Computed values

Q: What does HSE06 hybrid DFT give for Sc5CuSe5S3 in Cm?
A: The D_calc is 3.999 g cm⁻³, the mean nearest-neighbor separation is 2.494 angstrom, the length of lattice vector a is 13.33 angstrom, the lattice constant b is 7.694 angstrom, the length of lattice vector c is 7.746 angstrom and the β angle of the conventional unit cell is 125.5 deg.

Task: estimate the HSE06 hybrid DFT result for the (010) surface of BaAu4As2 in C2/m (13.2 Å film).
Answer: electron affinity χ 3.88 eV

Q: What does HSE06 hybrid DFT give for the (100) face of LaPdSi in I4_1md (8.5-Å-thick slab)?
A: The WF is 3.25 eV.

Task: estimate the LDA+U result for TiRuTaVO8 in Imm2 (remark: doubtful: it includes the strain energy of another functional's geometry).
Answer: mixing energy relative to Ti2TaVO8 and Ru2TaVO8 in the Imm2 structure 61.40 meV atom⁻¹

Task: estimate the HSE06 hybrid DFT result for an antimony-for-silicon substitution (6-fold site) in Zr2Ni12Si7 in P-3 (substituted fraction x = 1/14).
Answer: substitution energy 1.01 eV

Q: What does HSE06 hybrid DFT give for the (11-20) face of Sc4Zn3Al in R-3m (11.7-Å-thick slab)?
A: The WF is 3.94 eV.

Q: What does PBE0 give for Fr2Na3I5 in C2/m?
A: The calculated widest DOS gap near the Fermi level EF is 5.013 eV and the calculated HOMO-LUMO energy gap ΔEHL is 5.013 eV.

Q: What does GGA-PBEsol give for Cs5AuO2Se in P4/mmm?
A: The calculated widest DOS gap near the Fermi level EF is 1.292 eV and the calculated HOMO-LUMO energy gap ΔEHL is 1.292 eV.

Q: What does HSE12s give for the (111) surface of Pd6Ag2B in Fm-3m (18.5 Å film) (remark: doubtful)?
A: The N(E) within ~0.2 eV of EF is 0.233 states/eV per atom.

Task: estimate the HSE06 hybrid DFT result for a neutral tungsten vacancy in Ta4WRu3 in I4/mmm (32-atom simulation cell).
Answer: N(E) within ~0.4 eV of EF 0.488 states/eV per atom

Q: What does r2SCAN meta-GGA give for the (11-20) surface of LaAgPb in P63mc (9.7 Å film)?
A: The N(E) within ~0.2 eV of EF is 0.263 states/eV per atom.

Q: What does r2SCAN meta-GGA give for ordered Hf1.5Zr0.5Rh in P4mm?
A: The length of lattice vector a is 3.260 angstrom and the length of lattice vector c is 10.59 angstrom.

Task: estimate the HSE06 hybrid DFT result for a silicon-for-aluminum substitution (site 2 of 2) in Al4TiGeO10 in Amm2 (8.33% Si substitution).
Answer: calculated widest DOS gap near the Fermi level EF 3.928 eV, calculated HOMO-LUMO energy gap ΔEHL 0.974 eV, M_tot per cell 1 Bohr magnetons and maximum local spin moment 0.821 Bohr magnetons

Q: What does HISS give for the (100) face of Cs2AuMnBr6 in I4/mmm (11.6-Å-thick slab)?
A: The ionization potential is 7.36 eV.

Q: What does r2SCAN meta-GGA give for the (010) face of MnZnF4 in P2_1/c (4.8-Å-thick slab) (remark: not the ground state)?
A: The electron affinity χ is 3.86 eV.

Q: What does r²SCAN+SOC give for YbIn3 in Pm-3m?
A: The N(E) within ~0.2 eV of EF is 1.118 states/eV per atom and the Fermi velocity averaged over the Fermi surface is 2.969 10⁵ m/s.

Task: estimate the GGA-PBEsol result for the (101) face of VW4Si3 in I4/mcm (8.6-Å-thick slab).
Answer: N(E) within ~0.2 eV of EF 0.747 states/eV per atom

Q: What does GGA-PBEsol give for Co substituting for Rh (12-fold site) in LaSc2Rh9 in C2/m (1 in 27)?
A: The length of lattice vector a is 8.914 angstrom, the lattice constant b is 5.177 angstrom, the length of lattice vector c is 9.018 angstrom, the ⟨dNN⟩ (dopant site, 12-fold coordination) is 2.783 angstrom and the change in average atomic volume is -0.533 %.

Task: estimate the DFT-LDA result for a strontium-for-lanthanum substitution in LaTi2O6 in I-42m (substituted fraction x = 1/4).
Answer: N(E) within ~0.4 eV of EF 0.495 states/eV per atom

Q: What does DFT-LDA give for HfPd2Si2 in I4/mmm (remark: doubtful: it includes the strain energy of another functional's geometry)?
A: The formation energy from the elements is -0.76 eV per atom.

Q: What does SOGGA give for a (110) surface slab of Cs2NaTiCl6 (about 11 Å thick, with iodine in place of the outermost chlorine)?
A: The WF is 4.05 eV.

Q: What does r²SCAN+D3(BJ) give for Sn substituting for In (site 4 of 4) in In4Se3S in Pmm2 (1 in 16)?
A: The length of lattice vector a is 4.001 angstrom, the lattice constant b is 16.75 angstrom, the length of lattice vector c is 6.941 angstrom, the ⟨dNN⟩ (dopant site, 4-fold coordination) is 2.731 angstrom and the change in average atomic volume is 0.860 %.

Q: What does HSE06 hybrid DFT give for a calcium-for-barium substitution (6-fold site) in barium chromate(V) in R-3m (substituted fraction x = 1/6) (remark: doubtful: the cells may differ in a second way, such as a distortion that only some of them made, so their differences needn't come from the stated change)?
A: The N(E) within ~0.4 eV of EF is 0.000 states/eV per atom.

Q: What does r2SCAN meta-GGA give for the (110) face of Sc3CuO in Cmcm (6.3-Å-thick slab)?
A: The mean nearest-neighbor separation is 2.257 angstrom, the distance between the top and bottom atomic planes of the slab is 5.191 angstrom and the shortest interatomic distance is 2.137 angstrom.